According to r²SCAN+rVV10, the ligand transfer F* + Al(CH3)3 → CH3* + AlF(CH3)2, which hands CH3 to a top Zr atom (originally bonded to 6 F) on β-ZrF4(100) surface (1.54 nm² supercell) has an atomic charge of the reacting Zr atom at the transition state from Bader analysis of 2.77 e, an atomic charge of the reacting F atom at the transition state from Bader analysis of -0.86 e, an atomic charge of the reacting Al atom at the transition state from Bader analysis of 2.41 e and an atomic charge of the reacting C atom at the transition state from Bader analysis of -0.52 e.
At the r²SCAN+rVV10 level, the reaction O-Zr(C5H5)(NMe2)2* + H2O + H2O → O-Zr(C5H5)(NMe2)(OH)* + HNMe2 + H2O (co-reactant's ligand exchange; following O-H* + ZrCp(NMe2)3 → O-Zr(C5H5)(NMe2)2* + HNMe2; the grafted Zr is bonded to one O of the surface) on α-cristobalite SiO2(101) with 4.9 single Si-OH groups per nm² (1.63 nm² supercell) shows a Bader partial charge of the reacting zirconium atom at the transition state of 2.44 e and a Bader partial charge of the reacting nitrogen atom at the transition state of -1.21 e.
At the r²SCAN+rVV10 level, the reaction O-Zr(NEtMe)3* + H2O → O-Zr(NEtMe)2(OH)* + HNEtMe (co-reactant's ligand exchange; following O-H* + Zr(NEtMe)4 → O-Zr(NEtMe)3* + HNEtMe; the grafted Zr is bonded to two O of the surface) on hydroxylated ZrO2 (monoclinic) (-111), 4.5 bridging OH/nm^2 (1.33 nm² supercell) shows a Bader partial charge of the reacting zirconium atom at the transition state of 2.51 e, a Bader partial charge of the reacting nitrogen atom at the transition state of -1.24 e, a Bader partial charge of the reacting oxygen atom at the transition state of -1.23 e and a Bader partial charge of the reacting hydrogen atom at the transition state of 0.56 e.